Simulation summary

adsorbate-free W (110) facet, C atom (in CH3; bonded to 3 H, and to 3 W of the surface) of the adsorbed product of the step AlMe3 → AlMe2* + Me*, at a coverage of 0.88/nm² by r²SCAN ΔSCF on r²SCAN+rVV10 geometries (remark: its lab check passed, but had no case like this; the product may have lower forms) → C 1s BE (vs. E_F, one-point calibration to experiment) 284.51 eV
clean surface of InGaZnO4 in the amorphous phase, C atom (bonded to 3 H and C; C-C 1.53 Å; 0.3 Å below the adsorbate-free surface's top heavy atom) of intact adsorbed GaEt3, at a coverage of 0.86/nm² by HSE06 ΔSCF on r²SCAN+rVV10 geometries (remark: its lab check passed, but had no case like this; one small patch, and a learned potential made the glass; partly dissociated, with a bond stretched by over 18%; at best metastable, as a reacted form is lower) → carbon 1s ionisation energy referred to the adsorbate-free surface's vacuum level after calibration against a single measured line 290.34 eV
hydroxylated m-ZrO2(-111) slab with 4.5 bridge-bonded OH per nm² of surface, C atom (bonded to 3 H and C) of intact adsorbed EtSH, at a coverage of 0.75/nm² by HSE06 ΔSCF on r²SCAN+rVV10 geometries (remark: its lab check passed, but had no case like this; at best metastable, as a reacted form is lower) → carbon 1s ionisation energy referred to the adsorbate-free surface's vacuum level after calibration against a single measured line 290.11 eV
bare Ir(111), C atom (in C2H6ClSi; bonded to 3 H and Si; one of 2 alike) of reacted SiMe2Cl2 (split into C2H6ClSi (on Ir) and Cl (on Ir)), coverage 0.98 per nm² by RPBE ΔSCF on r²SCAN+rVV10 geometries (remark: its lab check passed, but had no case like this; other products may be lower) → C 1s BE (vs. E_F, one-point calibration to experiment) 283.49 eV